{"compound": "B3Se4S", "space_group": "#14", "method": "HSE06", "calculated bandgap energy [eV]": 2.51}
{"compound": "K2SnAs2", "space_group": "#72", "method": "r2SCAN", "calculated bandgap energy [eV]": 1.33}
{"compound": "VOsIrZn", "space_group": "#216", "method": "PBE", "calculated bandgap energy [eV]": 0.00}
{"compound": "BaSrThO4", "space_group": "Cmc21", "method": "HSE06", "calculated bandgap energy [eV]": 4.49}
{"compound": "BeHF", "space_group": "#64", "method": "r2SCAN+rVV10", "calculated bandgap energy [eV]": 5.70}
{"compound": "BiB3S6", "space_group": "P63/m", "method": "HSE06+D3", "calculated bandgap energy [eV]": 2.47}
{"compound": "KMn2As2", "space_group": "#139", "method": "r2SCAN", "calculated bandgap energy [eV]": 0.00}
{"compound": "Li2BaTe2", "space_group": "#164", "method": "r2SCAN", "calculated bandgap energy [eV]": 2.54}
{"compound": "CeNi4Hg", "space_group": "F-43m", "method": "r2SCAN", "calculated bandgap energy [eV]": 0.00}
{"compound": "ordered CdTe0.5Se0.5", "space_group": "#122", "method": "HSE06", "calculated bandgap energy [eV]": 1.41}
{"compound": "BaCaN2H2", "space_group": "I4/mcm", "method": "HSE06", "calculated bandgap energy [eV]": 3.00}
{"compound": "Cs2GeXeF6", "space_group": "#139", "method": "HSE06", "calculated bandgap energy [eV]": 7.81}
{"compound": "CsGaS2", "space_group": "#5", "method": "HSE06", "calculated bandgap energy [eV]": 3.55}
{"compound": "TiTeSe", "space_group": "#156", "method": "r2SCAN+D4", "calculated bandgap energy [eV]": 0.00}
{"compound": "Na2HgO2", "space_group": "I4/mmm", "method": "HSE06", "calculated bandgap energy [eV]": 2.90}
{"compound": "LaAgO2", "space_group": "#58", "method": "r2SCANh", "calculated bandgap energy [eV]": 3.09}
{"compound": "Li2BeH4", "space_group": "#62", "method": "r2SCAN", "calculated bandgap energy [eV]": 4.62}
{"compound": "Ba2LuBeO3(BO3)", "space_group": "R3m", "method": "HSE06", "calculated bandgap energy [eV]": 5.76}
{"compound": "As2Te6Cl4", "space_group": "C2", "method": "HSE06", "calculated bandgap energy [eV]": 1.58}
{"compound": "CoMn4S8", "space_group": "#12", "method": "PBEsol", "calculated bandgap energy [eV]": 0.00}
{"compound": "K3Cu3As2", "space_group": "R-3m", "method": "HSE06", "calculated bandgap energy [eV]": 2.05}
{"compound": "CaB2O4", "space_group": "#41", "method": "r2SCAN", "calculated bandgap energy [eV]": 6.05}
{"compound": "Pt2Bi", "space_group": "#227", "method": "r2SCAN", "calculated bandgap energy [eV]": 0.00}
{"compound": "AgI3", "space_group": "#166", "method": "HSE06", "calculated bandgap energy [eV]": 0.74}